DFT results

formula & symmetry & system & functional & result \\
\hline
orthorhombic W2Co2Ni3 & Cmmm, no. 65 & - & r2SCAN meta-GGA & N(E) within ~0.2 eV of EF 0.663 states/eV per atom; spin polarisation near the Fermi level -21.66 %; maximum atom-resolved spin moment 1.998 Bohr magnetons \\
monoclinic Mg2CdGeS4 & Cm, no. 8 & +1% (001) biaxial strain & DFT-LDA & N(E) within ~0.2 eV of EF 0.029 states/eV per atom \\